First-principles data

Compound	Space group	System	Functional	Remark	Result
vacancy-ordered double perovskite Br₆Rb₂Ti(110)	-	terminated by 2 Br over Rb₂TiBr₂, from the bulk band edges	r²SCAN+rVV10	-	conduction band minimum below the vacuum level 5.01 eV
tetragonal Ag₂MgS₄Sn	P4̄2m, tetragonal	tin-on-magnesium antisite defect (Sn(Mg)), at the defect's most favorable μ limit	r²SCAN with HSE06 band edges	further charges may be stable	midgap formation energy 1.02 eV
NaSmSe2	R-3m	N on Se's site, in the growth that favours it most	r²SCAN+rVV10 with HSE06 band edges	-	midgap formation energy 1.32 eV
apatite-type Ba₂FLa₃O₁₂Si₃(101̄1)	-	terminated by half a layer of O over half a layer of La, O, half a layer of O and Si	r²SCAN	-	surface energy σ 1.02 J/m2
orthorhombic SiTe₄Zr	Cmc2₁, orthorhombic	-	r²SCAN+rVV10	-	monolayer thickness excluding van der Waals radii 7.40 Å; bulk interlayer spacing 8.05 Å; shortest distance between atoms in adjacent layers 3.65 Å
tetragonal Dy₂InPd₂(100)	P4/mbm, tetragonal	terminated by half a layer of In over Pd	r²SCAN	-	surface energy σ 1.33 J/m2
cubic K3Sb	Fm-3m	K vacancy, site 8c at 0.25 0.25 0.25	r²SCAN+rVV10 with HSE06 band edges	further charges may be stable	unpaired-electron count n_unp at a net charge of 0 1; unpaired-electron count n_unp at a net charge of -1 0.00
LaIr2Si2	P4/nmm	Ir and Si on each other's sites, charge: 0	r²SCAN	-	defect formation energy E_form of a closely spaced antisite pair 1.88 eV